| compound | case | theory | remark | result |
|---|---|---|---|---|
| Rh(111) (clean surface) | surface Rh atom (bonded to 9 Rh, and to C of the adsorbate; 0.1 Å above the adsorbate-free surface's top heavy atom) beside the adsorbed product of the step RuCp2 → Ru(C5H5)* + C5H5*, coverage 1.01 × 10¹⁴ cm⁻² | r2SCAN on r2SCAN+rVV10 geometries | the product may have lower forms | Bader charge of Rh (ground state) 0.06 e; Bader charge of Rh (with the core hole, counting its charge) -0.07 e |
| one Rh atom on free-standing monolayer h-BN with a single B vacancy | where it lands | r2SCAN+rVV10 | - | Bader charge of Rh 0.90 e; Hirshfeld moment of Rh 0.00 μB; net spin moment 0 μB; shortest Rh-N distance 1.89 Å |